DFT results

Cu2SnTe3 in Cmc21, biaxial ε∥ = +2%, (001) plane
functional: HSE06
remark: doubtful
computed direct band gap: 0.445 eV

Fe7Ni2 in P-3m1
functional: SevenNet-l3i5 (machine-learned potential)
cell volume per atom: 12 Å3/atom